| crystal | symmetry | system | functional | net magnetic moment μ [μB per atom] |
|---|---|---|---|---|
| TiV2NbO8 | Cmm2 | - | BLYP | 0.2 |
| MgMnSe2 | P-4m2 | - | DFT (LDA) | 0.0 |
| Ni4TiSiO8 | F-43m | +1.6% [001] uniaxial strain | DFT-PBEsol | 0.6 |
| Ti3VO8 | Cm | -3% isotropic strain within the (001) plane | rev-vdW-DF2+U | 0.1 |
| Ti2CoSi | F-43m | +1% biaxial strain in the (001) plane | DFT (LDA) | 0.7 |
| MnBi2Se2Te2 | - | sheet | DFT-PBE | 0.7 |
| Fe2CoNi | P4/mmm | - | DFT-PBEsol | 1.6 |
| NiAs-type CrSb | - | -1% [11-20] uniaxial strain | DFT (LDA) | 1.4 |
| rutile VO2 | P42/mnm | uniaxial strain ∥ [001]: +2.4%, transverse dimensions constant | DFT-PBE | 0.3 |
| Ru4Co | P-3m1 | - | DFT-PBE | 0.3 |
| Cu4MnF7 | F-43m | - | PBE+U | 0.3 |
| Ti2VSnSe8 | P-3m1 | - | LDA (VWN) | 0.1 |